Computed values

With r2SCAN, we obtain for the (001) surface plane of orthorhombic B2 Ni2 Sr1 in #63 (half a layer of Sr termination above B) a half the trace of the surface stress tensor (tensile positive) of 1.0 N/m.